Calculated properties

According to rev-vdW-DF2//r2SCAN+rVV10, the reaction H2S(g) → S(surface) + H2(g) on Mo(100) + 5.1 S/nm² (adsorbed on the bare surface) (0.79 nm² surface cell) (remark: r2SCAN+rVV10 missed its lab check; r2SCAN+rVV10's magnetism here may be an artefact) has an avg. reaction energy, zero to current coverage of -3.53 eV.
According to RPBE//r2SCAN+rVV10, the reaction 1/2 Br2(g) → Br(surface) on initially bare Cu(110), after adsorbing 8.4 Br per nm² (0.72 nm² cell) (remark: r2SCAN+rVV10 missed its lab check) has an avg. reaction energy, zero to current coverage of -1.18 eV and a ΔEr averaged over the coverage interval starting at 5.6 nm⁻² and ending at this coverage of -0.32 eV.
According to rev-vdW-DF2//r2SCAN+rVV10, the reaction OH(surface) + 1/2 Cl2(g) → Cl(surface) + 1/2 O2(g) + 1/2 H2(g) on Si(100)-(2×1) with one OH and one H on each dimer, all OH on the same side of the dimer row, after replacing 1.7 OH per nm² by Cl (1.18 nm² surface cell) (remark: r2SCAN+rVV10 missed its lab check on metals) has an avg. reaction energy, zero to current coverage of 1.34 eV.
At the rev-vdW-DF2//r2SCAN+rVV10 level, the reaction HBr(g) → Br(surface) + 1/2 H2(g) on Al(110) + 2.2 Br/nm² (adsorbed on the bare surface) (0.90 nm² surface cell) (remark: r2SCAN+rVV10 missed its lab check) shows an avg. reaction energy, zero to current coverage of -1.57 eV.
At the r2SCAN+rVV10 level, the reaction HF(g) → HF(surface, split or whole) on hydroxylated monoclinic-phase HfO2(-111) with 2.3 terminal OH/nm² and 2.3 bridging OH/nm², after adsorbing 4.6 HF/nm² (1.31 nm² surface cell) (remark: not checked against measurements; a rebuilt layer, which a real surface needn't reach) shows an avg. reaction energy, zero to current coverage of -1.84 eV and a ΔEr averaged over the coverage interval starting at 3.1 nm⁻² and ending at this coverage of -1.76 eV.
At the HSE06//r2SCAN+rVV10 level, the reaction HF(g) → HF(surface, split or whole) on pristine MgO(100) after adsorption of 5.7 HF/nm² (1.41 nm² surface cell) (remark: not checked against measurements; a rebuilt layer, which a real surface needn't reach) shows an avg. reaction energy, zero to current coverage of -1.78 eV and a ΔEr averaged over the coverage interval starting at 2.8 nm⁻² and ending at this coverage of -2.16 eV.
According to HSE06//r2SCAN+rVV10, the reaction HCl(g) → HCl(surface, split or whole) on initially bare GaN(10-10), after adsorbing 3.0 HCl per nm² (0.99 nm² cell) (remark: not checked against measurements) has an avg. reaction energy, zero to current coverage of -2.99 eV and a ΔEr averaged over the coverage interval starting at 2.0 nm⁻² and ending at this coverage of -2.72 eV.
At the rev-vdW-DF2//r2SCAN+rVV10 level, the reaction OH(surface) + HF(g) → F(surface) + H2O(g) on Si0.5Ge0.5(100), with OH on each dimer's Si and H on its Ge, on alternate sides of the row, after replacing 0.8 OH per nm² by F (1.23 nm² surface cell) (remark: r2SCAN+rVV10 missed its lab check on metals; one random arrangement of the alloy) shows an avg. reaction energy, zero to current coverage of -0.38 eV.